1. HfO2 on Si(110) with an interfacial SiO2 layer, mean line of the regular Si atoms inside the Si in a stack: PBEsol ΔSCF on HSE06 geometries (remark: one small model of the interface) core-level Si 2p binding energy (from the valence band maximum of Si, calibrated to one measured line) 99.57 eV